First-principles data

r²SCAN predicts that Pd₇ZnBi₂As₂ in C2/m, no. 12 has an ωp of 4.24 eV, a root mean square (RMS) electron velocity on the Fermi surface of 5.58 ×10⁵ m/s, a ρ·λ of 16.3 ×10⁻¹⁶ Ω m², a lowest plasma frequency ωp of 2.54 eV, a largest intraband plasma frequency of 4.99 eV and a resistivity–mean free path product along the best axis of 12.0 ×10⁻¹⁶ Ω m².